Calculations on cubic Cu2S [Pn-3m, #224] with DFT (r2SCAN) yield a magnetic moment of 0.00 μB/atom.